DFT results

Y3Cu2Ga9 [#12], substitutional Pb impurity at the Ga site (6-fold site), 1 in 18
functional: DFT-PBEsol
N(E) within ~0.4 eV of E_F: 0.310 states/eV per atom

ScHf2TaC4 [#10]
functional: AM05
N(E) within ~0.4 eV of E_F: 0.161 states/eV per atom

La10Ge3As3 [#189], substitutional Si impurity at the Ge site, 1 in 6
functional: SOGGA
N(E) within ~0.4 eV of E_F: 1.021 states/eV per atom

TiSi3TaC5 [#156], neutral Li in an interstitial position, 40-atom cell
functional: DFT-PBEsol
N(E) within ~0.4 eV of E_F: 0.197 states/eV per atom

Si6C5Ge [#6]
functional: DFT (LDA)
N(E) within ~0.4 eV of E_F: 0.080 states/eV per atom

MnAsS4, substitutional Ge impurity at the As site in a sheet, 1 in 6
functional: BEEF-vdW
N(E) within ~0.4 eV of E_F: 0.242 states/eV per atom
spin polarisation near the Fermi level: -36.30 %
total spin moment per cell: 13.34 μ_B
highest spin moment of any atom: 2.576 μ_B

Ta2Pt2Se5Te3 [#156], neutral antisite Se on the Te sublattice (site 2 of 3), 36-atom cell
functional: SOGGA
N(E) within ~0.4 eV of E_F: 0.419 states/eV per atom

HfZr4Zn3 [#123], substitutional W impurity at the Zr site (next to 4 Hf, 4 Zn and 4 Zr), 1 in 16
functional: hybrid DFT (HSE06)
N(E) within ~0.4 eV of E_F: 0.611 states/eV per atom